Simulation summary

HgCd2 (I4/mmm)
functional: r2SCAN+rVV10
density: 10.66 g/cm³
energy above competing phases: -2 meV/atom
cohesive energy: 1.15 eV/atom
states at Fermi level: 0.27 per eV per atom